formula	symmetry	case	method	remark	result
MgO	-	complex formed by the O vacancy and a N-for-O substitution, charge +2, spin 1/2, about C2 symmetry, nucleus: Mg with 5 O at 2.08 to 2.13 Å and 1 N at 2.22 Å, 2.22 Å from the atom with the most spin, mean of 2 alike	DD-PBE0 on HSE06 geometries	-	integrated spin magnetization in the atom's Voronoi volume -0.003 electrons
reaction Rh(EtCp)(CO)2* → Rh(CO)2* + (EtCp)* on Rh(111) precovered with 1.3 (EtCp) per nm²	-	lateral cell area: 1.57 nm²	RPBE//rev-vdW-DF2	only an estimate, as no saddle converged; the clean surface's value is doubtful	transition-state destabilisation relative to the clean surface, both energies referenced to the gas (positive = less stable) 1.13 eV
a-In-Ga-O (cation ratio In:Ga = 1:5)	-	O atom (bonded to 2 In and 1 Ga at 1.82 to 2.20 Å), non-defective cell, melt-quench realization 7	HSE06 on r2SCAN geometries	such values missed their lab check; a learned potential made the glass	¹⁷O quadrupole coupling C_Q (eQV_zz/h) -3.44 MHz
one Sb atom on free-standing monolayer 1H-NbS2 with one S vacancy in the upper face	-	where it lands from above	rev-vdW-DF2	-	nearest-neighbor Sb–S distance 2.65 Å
adsorbed Mo(C6H6) on Mo(321) with preadsorbed O at 16.2 atoms/nm²	-	lateral cell area: 1.11 nm²	RPBE//rev-vdW-DF2	the same calculation in rev-vdW-DF2 missed its lab check on clean surfaces; an adsorbed state may be short-lived; an adsorbate's ring lies on the surface, and has nearly left its metal; it binds differently on the clean surface	adsorption energy relative to that on the clean surface (positive = destabilized) 0.15 eV
pristine surface of amorphous Al2O3	-	surface O atom (bonded to 2 Al, and to Zr of the adsorbate; 0.2 Å above the adsorbate-free surface's top heavy atom; one of 2 alike) beside reacted ZrCl4 (split into Cl3Zr (on Al and O) and Cl (on Al)), coverage = 0.90/nm2	PBEsol ΔSCF on r2SCAN+rVV10 geometries	its lab check passed, but had no case like this; one small patch, and a learned potential made the glass; other products may be lower	O 1s BE (vs. E_vac of the adsorbate-free surface, one-point calibration to experiment) 537.26 eV; O 1s relative binding energy (substrate line set to zero) 0.37 eV
the reaction Ru(C6H6)(chd)* → Ru(C6H6)* + chd* on Ru(10-15) precovered with 5.9 CO per nm²	-	1.69 nm² cell, chd: 1,3-cyclohexadiene	harmonic transition-state theory on optB88-vdW//rev-vdW-DF2	the same calculation in rev-vdW-DF2 missed its lab check on clean surfaces' barriers; the barrier may be too high, as the path starts above the reactants' lowest state; any barrier to entering the layer is left out; DFT didn't follow the whole path; may be too fast, as any rise to the separated fragments isn't counted	common logarithm of the reaction probability per surface collision from the gas phase at 300 °C, layer blocking not included 0.0
aqueous dissociation ([Pb(C2H7NO)(H2O)3]^2+ = [Pb(C2H7NO)(OH)(H2O)]^+ + H2O + H^+)	-	ligand, in any protonation state: ethanolamine	PBE0-D3(BJ)/SMD//B3LYP-D4 with 12 explicit outer waters	the same calculation in ωB97M-V/SMD missed its lab check; the method's mean absolute error on like measurements is 2.2 log units; a structure keeps a stray imaginary mode	acid dissociation constant (pKa) at 25 °C 4.4
AuAl2	Fm-3m	freestanding 0.96-nm-diameter nanowire oriented along the [100] direction, 24-atom Al16Au8 repeat unit	PBEsol on rescaled r2SCAN geometries	not checked against measurements	energy ΔE above the bulk crystalline phase (T = 0 K) 0.707 eV/atom; surface excess energy based on nominal area at 0 K 1.51 J/m²
NH(ads) → H(ads) + N(ads) on Si-terminated HfSi(210) in the b < c < a axis setting	-	-	r2SCAN+rVV10//rev-vdW-DF2	not checked against measurements	reaction energy at infinite separation of the adsorbed species 0.43 eV
transfer of one hydrogen atom from SiH3N(CH3)2* to the surface, leaving SiH2N(CH3)2*, on NiSi(111) (Ni/Si-terminated, 8.6 preadsorbed CO/nm²)	-	lateral cell area: 1.16 nm²	harmonic transition-state theory on RPBE//rev-vdW-DF2	the barrier may be too high, as the path starts above the reactants' lowest state; the surface itself rearranges; the layer rearranges into a higher form than its reference, and a lower one may exist; may be too fast, as any rise to the separated fragments isn't counted	common logarithm of the reaction probability per surface collision from the gas phase at 300 °C, layer blocking not included -18.7
the gas-phase protolysis TaClI4 + HCl → TaCl2I3 + HI	-	-	transition-state theory with Eckart tunneling on ωB97M-V//ωB97X-D3(BJ)	this method missed its lab check on rates	common logarithm of the high-pressure limiting rate coefficient in cm³ molecule⁻¹ s⁻¹ at 100 °C -16.3; common logarithm of the high-pressure limiting rate coefficient in cm³ molecule⁻¹ s⁻¹ at 200 °C -15.7; common logarithm of the high-pressure limiting rate coefficient in cm³ molecule⁻¹ s⁻¹ at 300 °C -15.2; common logarithm of the high-pressure limiting rate coefficient in cm³ molecule⁻¹ s⁻¹ at 400 °C -14.8